PBE+D3(BJ) gives a 2D sheet of In₄Te₂SeS (Cm, no. 8) (1 ML) a ΔEf of -0.31 eV per atom.